Computed values

MgGa2GeN4 (I-42m) by G₀W₀@r2SCAN -> computed G0W0 band gap 3.81 eV
NaSr3NbO6 (R-3c) by G₀W₀@r2SCAN -> computed G0W0 band gap 5.59 eV
ordered Cd0.75Zn0.25S (P-43m) by G₀W₀@r2SCAN -> computed G0W0 band gap 2.60 eV
ZnSb4(NH3)6S7 (P-1), atoms: as cut by G₀W₀@r2SCAN -> computed G0W0 band gap 2.92 eV
ZnGa2O4 spinel by G₀W₀@r2SCAN -> computed G0W0 band gap 5.06 eV
CuAu-ordered GaAlAs2 (P-4m2) by G₀W₀@r2SCAN -> computed G0W0 band gap 2.12 eV
TiS3 (P21/m) by G₀W₀@r2SCAN -> computed G0W0 band gap 1.11 eV; vs measured: band gap 1.3 eV
TlBO3 (R-3c) by G₀W₀@r2SCAN -> computed G0W0 band gap 2.60 eV
Tl3AsO4 (P6_3) by G₀W₀@r2SCAN -> computed G0W0 band gap 4.22 eV
Y2O2Te (I4/mmm) by G₀W₀@r2SCAN -> computed G0W0 band gap 2.25 eV
VO(AsO4) (P2_1/c) by G₀W₀@r2SCAN -> computed G0W0 band gap 4.39 eV
Tl4P2O7 (P-3m1) by G₀W₀@r2SCAN -> computed G0W0 band gap 4.53 eV
Bi3W2SbO12 (P1) by G₀W₀@r2SCAN -> computed G0W0 band gap 3.15 eV
CF-type CaAl2O4 by G₀W₀@r2SCAN -> computed G0W0 band gap 8.36 eV
Sc4C3 (I-43d), atoms: as cut by G₀W₀@r2SCAN -> computed G0W0 band gap 0.99 eV
cubic SrTiO3 (Pm-3m) by G₀W₀@r2SCAN -> computed G0W0 band gap 3.67 eV; vs measured: band gap 3.2 eV (cubic perovskite)